Computed values

zincblende Si0.5Ge0.5, [001] axis strained uniaxially by -1.2%
functional: Tersoff (force field)
energy relative to the unstrained cell: 1.040 meV/atom
uniaxial stress, positive in tension: -1.295 GPa

monoclinic ordered InGa0.5Al0.5O3 (Cm, No. 8), +1% equibiaxial strain in (010)
functional: DFT (PBEsol)
energy relative to the unstrained cell: 1.850 meV/atom
mean in-plane stress, positive in tension: 2.819 GPa

rhombohedral Pt3Cu4 (R3m, No. 160), -1.5% equibiaxial strain in (10-10)
functional: EAM (force field)
energy relative to the unstrained cell: 3.994 meV/atom
mean in-plane stress, positive in tension: -3.343 GPa

tetragonal MnCo5Ga2 (I4/mmm, No. 139), -1% equibiaxial strain in (110)
functional: PET-OMat-S (machine-learned potential)
energy relative to the unstrained cell: 1.276 meV/atom
mean in-plane stress, positive in tension: -1.707 GPa